Compound, System, Functional, Remark, Result
an isolated pair of neutral Mg and As atoms, "lowest electronic state found, head-on collision, by centre-of-mass energy", scalar-relativistic r2SCAN, not checked against measurements, turning-point distance for a collision energy of 1000 eV 0.4616 Å; turning-point distance for a collision energy of 3000 eV 0.3053 Å
isolated neutral Mn–Ta atom pair, "head-on impact, CM-frame energies, lowest electronic state obtained", scalar-relativistic Hartree-Fock, "not checked against measurements; lacks spin-orbit coupling, which matters here", turning-point distance for a collision energy of 3 eV 1.988 Å; turning-point distance for a collision energy of 10 eV 1.607 Å; turning-point distance for a collision energy of 30 eV 1.312 Å; turning-point distance for a collision energy of 100 eV 1.049 Å
isolated neutral Se–Y atom pair, "head-on impact, CM-frame energies, lowest electronic state obtained", scalar-relativistic r2SCAN, not checked against measurements, turning-point distance for a collision energy of 1000 eV 0.621 Å; turning-point distance for a collision energy of 3000 eV 0.4409 Å
isolated neutral Kr–W atom pair, "head-on impact, CM-frame energies, lowest electronic state obtained", scalar-relativistic ωB97M-V, "not checked against measurements; lacks spin-orbit coupling, which matters here", turning-point distance for a collision energy of 1 eV 2.363 Å; turning-point distance for a collision energy of 3 eV 2.060 Å; turning-point distance for a collision energy of 10 eV 1.763 Å; turning-point distance for a collision energy of 30 eV 1.490 Å; turning-point distance for a collision energy of 100 eV 1.188 Å
isolated neutral Cl–Ag atom pair, "head-on impact, CM-frame energies, lowest electronic state obtained", scalar-relativistic MP2, not checked against measurements, turning-point distance for a collision energy of 1000 eV 0.567 Å; turning-point distance for a collision energy of 3000 eV 0.3863 Å
an isolated pair of neutral Br and Tl atoms, "lowest electronic state found, head-on collision, by centre-of-mass energy", scalar-relativistic PBE0, not checked against measurements, turning-point distance for a collision energy of 300 eV 0.957 Å; turning-point distance for a collision energy of 1000 eV 0.710 Å; turning-point distance for a collision energy of 3000 eV 0.517 Å
isolated neutral K–Pd atom pair, "head-on impact, CM-frame energies, lowest electronic state obtained", scalar-relativistic r2SCAN, not checked against measurements, turning-point distance for a collision energy of 1000 eV 0.580 Å; turning-point distance for a collision energy of 3000 eV 0.3953 Å
an isolated pair of neutral He and Mn atoms, "lowest electronic state found, head-on collision, by centre-of-mass energy", scalar-relativistic PBE0, not checked against measurements, turning-point distance for a collision energy of 1 eV 1.831 Å; turning-point distance for a collision energy of 3 eV 1.389 Å; turning-point distance for a collision energy of 10 eV 1.052 Å; turning-point distance for a collision energy of 30 eV 0.793 Å; turning-point distance for a collision energy of 100 eV 0.540 Å; turning-point distance for a collision energy of 300 eV 0.3652 Å
isolated neutral C–Co atom pair, "head-on impact, CM-frame energies, lowest electronic state obtained", scalar-relativistic LDA, not checked against measurements, turning-point distance for a collision energy of 1000 eV 0.3374 Å; turning-point distance for a collision energy of 3000 eV 0.2095 Å
isolated neutral Mg–Kr atom pair, "head-on impact, CM-frame energies, lowest electronic state obtained", scalar-relativistic r2SCAN, not checked against measurements, turning-point distance for a collision energy of 1000 eV 0.4824 Å; turning-point distance for a collision energy of 3000 eV 0.3153 Å
isolated neutral Li–Sr atom pair, "head-on impact, CM-frame energies, lowest electronic state obtained", scalar-relativistic r2SCAN, not checked against measurements, turning-point distance for a collision energy of 1000 eV 0.3024 Å; turning-point distance for a collision energy of 3000 eV 0.1744 Å
neutral Nb atom interacting with a second neutral Nb atom in vacuum, "head-on impact, CM-frame energies, lowest electronic state obtained", scalar-relativistic LDA, not checked against measurements, turning-point distance for a collision energy of 1000 eV 0.659 Å; turning-point distance for a collision energy of 3000 eV 0.4698 Å
isolated neutral Rb–Ag atom pair, "head-on impact, CM-frame energies, lowest electronic state obtained", scalar-relativistic CCSD(T), not checked against measurements, turning-point distance for a collision energy of 1000 eV 0.672 Å; turning-point distance for a collision energy of 3000 eV 0.4743 Å
isolated neutral Ge–Pb atom pair, "head-on impact, CM-frame energies, lowest electronic state obtained", scalar-relativistic MP2, "not checked against measurements; lacks spin-orbit coupling, which matters here", turning-point distance for a collision energy of 1 eV 1.923 Å; turning-point distance for a collision energy of 3 eV 1.826 Å; turning-point distance for a collision energy of 10 eV 1.644 Å; turning-point distance for a collision energy of 30 eV 1.425 Å; turning-point distance for a collision energy of 100 eV 1.165 Å
an isolated pair of neutral C and La atoms, "lowest electronic state found, head-on collision, by centre-of-mass energy", scalar-relativistic Hartree-Fock, not checked against measurements, turning-point distance for a collision energy of 1 eV 1.584 Å; turning-point distance for a collision energy of 3 eV 1.499 Å; turning-point distance for a collision energy of 10 eV 1.337 Å; turning-point distance for a collision energy of 30 eV 1.144 Å; turning-point distance for a collision energy of 100 eV 0.898 Å; turning-point distance for a collision energy of 300 eV 0.657 Å
isolated neutral Zn–Lu atom pair, "head-on impact, CM-frame energies, lowest electronic state obtained", scalar-relativistic MP2, "not checked against measurements; less sure, as one determinant describes the pair poorly", turning-point distance for a collision energy of 3 eV 2.008 Å
isolated neutral P–Y atom pair, "head-on impact, CM-frame energies, lowest electronic state obtained", scalar-relativistic LDA, not checked against measurements, turning-point distance for a collision energy of 1000 eV 0.523 Å; turning-point distance for a collision energy of 3000 eV 0.3481 Å
isolated neutral P–Se atom pair, "head-on impact, CM-frame energies, lowest electronic state obtained", scalar-relativistic MP2, not checked against measurements, turning-point distance for a collision energy of 1 eV 1.616 Å; turning-point distance for a collision energy of 3 eV 1.559 Å; turning-point distance for a collision energy of 10 eV 1.432 Å; turning-point distance for a collision energy of 30 eV 1.246 Å; turning-point distance for a collision energy of 100 eV 0.974 Å; turning-point distance for a collision energy of 300 eV 0.723 Å
isolated neutral Si–Pd atom pair, "head-on impact, CM-frame energies, lowest electronic state obtained", scalar-relativistic PBE0, not checked against measurements, turning-point distance for a collision energy of 1 eV 1.640 Å; turning-point distance for a collision energy of 3 eV 1.570 Å; turning-point distance for a collision energy of 10 eV 1.425 Å; turning-point distance for a collision energy of 30 eV 1.232 Å; turning-point distance for a collision energy of 100 eV 0.996 Å; turning-point distance for a collision energy of 300 eV 0.770 Å
isolated neutral Ge–Mo atom pair, "head-on impact, CM-frame energies, lowest electronic state obtained", scalar-relativistic CCSD(T), not checked against measurements, turning-point distance for a collision energy of 1000 eV 0.616 Å
an isolated pair of neutral C and Br atoms, "lowest electronic state found, head-on collision, by centre-of-mass energy", scalar-relativistic LDA, not checked against measurements, turning-point distance for a collision energy of 1 eV 1.336 Å; turning-point distance for a collision energy of 3 eV 1.290 Å; turning-point distance for a collision energy of 10 eV 1.182 Å; turning-point distance for a collision energy of 30 eV 1.025 Å; turning-point distance for a collision energy of 100 eV 0.802 Å; turning-point distance for a collision energy of 300 eV 0.576 Å
an isolated pair of neutral Ti and Lu atoms, "lowest electronic state found, head-on collision, by centre-of-mass energy", scalar-relativistic r2SCAN, not checked against measurements; r2SCAN's free Ti atom has a configuration that isn't the lowest in CCSD(T), turning-point distance for a collision energy of 1 eV 1.882 Å; turning-point distance for a collision energy of 3 eV 1.741 Å; turning-point distance for a collision energy of 10 eV 1.533 Å; turning-point distance for a collision energy of 30 eV 1.309 Å; turning-point distance for a collision energy of 100 eV 1.049 Å
isolated neutral Cu–Hf atom pair, "head-on impact, CM-frame energies, lowest electronic state obtained", scalar-relativistic CCSD(T), "not checked against measurements; lacks spin-orbit coupling, which matters here", turning-point distance for a collision energy of 3 eV 1.759 Å; turning-point distance for a collision energy of 10 eV 1.538 Å; turning-point distance for a collision energy of 30 eV 1.315 Å
isolated neutral H–Li atom pair, "head-on impact, CM-frame energies, lowest electronic state obtained", scalar-relativistic ωB97M-V, not checked against measurements, turning-point distance for a collision energy of 1 eV 0.927 Å; turning-point distance for a collision energy of 3 eV 0.827 Å; turning-point distance for a collision energy of 10 eV 0.629 Å; turning-point distance for a collision energy of 30 eV 0.3911 Å; turning-point distance for a collision energy of 100 eV 0.1928 Å; turning-point distance for a collision energy of 300 eV 0.0944 Å